Computed values

* Mg4VO5 (space group C2/m): HSE06 hybrid DFT energy of formation -2.7 eV per atom